First-principles data

Within HSE06-D3(BJ)//r2SCAN+rVV10, the etch step (*Si)2SiF2 + HCl(g) → (*Si)SiClF2 + *SiH (HCl breaking the Si-Si back bond; once the site has reacted with 1 F2) on Si(100)-(2×1), with one F on each dimer atom (1.18 nm² cell) (remark: r2SCAN+rVV10 missed its lab check on barriers) is found to have an activation energy from the adsorbed state of 1.84 eV, an E(TS) − E(separated reactants) of 1.65 eV, an E_a (reverse) of 2.32 eV and an overall barrier height (largest energy of any state relative to any preceding state) of 1.84 eV.
Within optB88-vdW//r2SCAN+rVV10, the reaction O-H* + Mo(PhEt)2 → O-Mo(PhEt)(PhEt·H)* (Mo(PhEt)2 = bis(ethylbenzene)molybdenum) at a full inhibitor layer of (dimethylamino)trimethylsilane (bound by SiMe3(NMe2) + H* → SiC3H9* + C2H7N; 2.7 per nm²) on amorphous Al₂O₃ with 7.2 OH/nm² (1.11 nm² cell) (remark: not checked against measurements; a spectator ligand has slipped on or left its metal; crowded by its periodic images; one patch of a glass that a learned potential made; the slab has a lower form) is found to have an activation barrier from the adsorbed state of 4.24 eV.
The reaction HCOOH → O2CH* + H* (by O-H scission, opening one of the surface's Si-O bonds) on methylated amorphous SiO₂ with 2.8 × 10¹⁴ Si-CH₃/cm² and 1.4 × 10¹⁴ OH/cm² (SiOCH model) (1.45 nm² cell) was studied in r2SCAN+rVV10 (remark: this method missed its lab check on barriers; one patch of a glass that a learned potential made; the slab may have a lower form), where its activation barrier from the adsorbed state equals 1.66 eV and its apparent barrier (transition state vs. separated reactants) equals 0.87 eV.
Within r2SCAN+rVV10, the reaction Si-H* + AsH3 → Si-AsH2* + H2 on Si0.5Ge0.5(100)-(2×1), with one H on each dimer atom (1.22 nm² cell) (remark: this method missed its lab check on barriers; one random arrangement of the alloy) is found to have an activation barrier from the adsorbed state of 2.03 eV and an apparent barrier (transition state vs. separated reactants) of 1.81 eV.
The reaction O-H* + SiMe3(NMe2) → O-SiMe3* + HNMe2 (first ligand exchange) on amorphous InGaZnO₄ with 6.9 OH/nm² (1.16 nm² cell) was studied in rev-vdW-DF2//r2SCAN+rVV10 (remark: r2SCAN+rVV10 missed its lab check on barriers; one patch of a glass that a learned potential made), where its activation energy from the adsorbed state equals 0.50 eV, its apparent activation energy (TS relative to the separated reactants) equals -0.39 eV, its reverse activation barrier measured from the adsorbed final state equals 0.92 eV and its overall reaction barrier, maximum energy rise from any state to a subsequent state, including product desorption equals 0.60 eV.
Within RPBE//r2SCAN+rVV10, the reaction MoO2Cl2 → MoO2Cl* + Cl* (dissociative adsorption) on bare Cu(100) surface (1.01 nm² cell) (remark: r2SCAN+rVV10 missed its lab check on barriers) is found to have an activation energy from the adsorbed state of 0.15 eV, an apparent activation energy (TS relative to the separated reactants) of 0.18 eV and an energy barrier of the reverse step of 0.15 eV.
Within ωB97M-V//r2SCAN+rVV10, the reaction MoO2Cl2 → MoO2Cl* + Cl* on amorphous HfO2 with 6.7 OH per nm² (1.19 nm² cell) (remark: r2SCAN+rVV10 missed its lab check on barriers; a higher saddle may lie on the way; one patch of a glass that a learned potential made; other bonds change too; the saddle may be that of another motion) is found to have an activation barrier from the adsorbed state of 0.26 eV and an apparent barrier (transition state vs. separated reactants) of -1.60 eV.
Within rev-vdW-DF2//r2SCAN+rVV10, the etch step (*N)2SiF2 + HCl(g) → (*N)SiClF2 + *NH (HCl breaking the Si-N back bond; once the site has reacted with 1 HF) on amorphous Si3N4 with 4.3 NH2 and 4.3 NH per nm² (at the Si that starts bonded to F at 1.59, F at 1.61, N at 1.73 and N at 1.75 Å, whose 1.73 Å bond breaks, 1.16 nm² cell) (remark: r2SCAN+rVV10 missed its lab check on barriers; its edge-sharing tetrahedra may be unusually reactive; one patch of a glass that a learned potential made; one site of one small amorphous model; the surface is metastable, as it has a lower form) is found to have an activation energy from the adsorbed state of 1.18 eV, an E(TS) − E(separated reactants) of 0.84 eV, an E_a (reverse) of 0.10 eV and an overall barrier height (largest energy of any state relative to any preceding state) of 1.18 eV.
Within ωB97M-V//r2SCAN+rVV10, the reaction Ru(chd)(CO)3 → RuC9H8O3* (in which its C bonds to the surface's O; Ru(chd)(CO)3 = tricarbonyl(1,3-cyclohexadiene)ruthenium) on hydroxylated m-ZrO₂(-111) slab carrying 4.5 bridging OH per nm² (1.33 nm² cell) (remark: r2SCAN+rVV10 missed its lab check on barriers) is found to have an activation barrier from the adsorbed state of 1.03 eV and an apparent barrier (transition state vs. separated reactants) of 0.11 eV.
The reaction Hacac → C5H7O2* + H* (by C-H scission; Hacac = acetylacetone (enol)) on bare Co(0001) (0.84 nm² cell) was studied in RPBE//r2SCAN+rVV10 (remark: r2SCAN+rVV10 missed its lab check on barriers), where its activation barrier from the adsorbed state equals 0.55 eV and its apparent barrier (transition state vs. separated reactants) equals 1.37 eV.
Within r2SCAN+rVV10, the ligand transfer Cl* + Al(CH3)3 → CH3* + AlCl(CH3)2, which hands CH3 to a top Zn atom (originally bonded to 4 Cl) on δ-ZnCl2(100) (1.82 nm² cell) (remark: this method missed its lab check on barriers) is found to have an activation energy from the adsorbed state of 0.39 eV, an energy of the transition state relative to the isolated reactants of -0.10 eV, a reverse activation barrier relative to an intermediate of 0.08 eV and an overall activation energy with desorption included, taken as the largest climb from any state to a later one of 0.94 eV.
Within rev-vdW-DF2//r2SCAN+rVV10, the reaction H* + H* → H2(g) (recombinative desorption) at neighbouring atoms of two dimers in one row (Si-H and C-H) on clean Si(001)-(2×1) apart from the reaction site (2.36 nm² cell) (remark: r2SCAN+rVV10 missed its lab check on barriers; a state with two lone dangling bonds may have a lower, spin-polarized form) is found to have an E_a of 2.47 eV and a reverse activation barrier measured from the adsorbed final state of 0.91 eV.